Calculations on rhombohedral As2CdSn2 (R-3m, #166) with r2SCAN+rVV10 yield a density of 6.85 g/cm³, an energy above competing phases of 40 meV/atom, a cohesive energy of 2.98 eV/atom and a states at Fermi level of 0.26 per eV per atom.
Calculations on orthorhombic BeCdSe2 (Pna2_1, #33) with r2SCAN+rVV10 yield a density of 5.27 g/cm³, an energy above competing phases of 20 meV/atom and a cohesive energy of 3.46 eV/atom.
With r2SCAN+rVV10, we obtain for monoclinic BiInO2 (P2_1/m, #11) a density of 8.86 g/cm³, an energy above competing phases of 144 meV/atom, a cohesive energy of 4.05 eV/atom and a states at Fermi level of 0.08 per eV per atom.
Calculations on tetragonal Bi2BrLuO4 (P4/mmm, #123) with r2SCAN+rVV10 yield a density of 9.11 g/cm³, an energy above competing phases of -59 meV/atom and a cohesive energy of 5.03 eV/atom.
With r2SCAN+rVV10, we obtain for orthorhombic AlIn2N3 (Cmc2_1, #36) a density of 6.12 g/cm³, an energy above competing phases of 8 meV/atom and a cohesive energy of 4.56 eV/atom.
Calculations on orthorhombic B2MoV (Amm2, #38) with r²SCAN yield a density of 7.25 g/cm³, an energy above competing phases of -10 meV/atom, a cohesive energy of 6.41 eV/atom and a states at Fermi level of 0.44 per eV per atom.
With optB86b-vdW, we obtain for TaBSe (R-3m) a density of 9.97 g/cm³, an energy above competing phases of -48 meV/atom and a states at Fermi level of 0.19 per eV per atom.
Calculations on monoclinic Pt2Se3 (C2/m, #12) with r²SCAN yield a density of 9.69 g/cm³, an energy above competing phases of 144 meV/atom, a cohesive energy of 4.08 eV/atom and a states at Fermi level of 0.24 per eV per atom.